First-principles data

tetragonal ScZrIn6 [P4/mmm] by PET-MAD-S 1.6 (machine-learned potential) -> shear modulus (Hill average) 21.69 GPa, Young's modulus (Hill average) 58.42 GPa, elastic constant C11 94.38 GPa, elastic constant C12 42.55 GPa, elastic constant C13 53.19 GPa, elastic constant C33 86.06 GPa
tetragonal Mg2La2Pd [I4/mmm], (001) plane strained biaxially by +1.5% by r2SCAN -> energy relative to the unstrained cell 2.274 meV/atom, mean in-plane stress, positive in tension 0.885 GPa
rocksalt InSe [Fm-3m], (001) plane strained biaxially by +0.75% by PBEsol+SOC -> lowest optical phonon at the zone centre (negative if imaginary) 89.46 cm⁻¹
cubic LiTaIrAl [F-43m], (001) plane strained biaxially by +1.5% by r²SCANh -> theoretical smallest direct gap 1.988 eV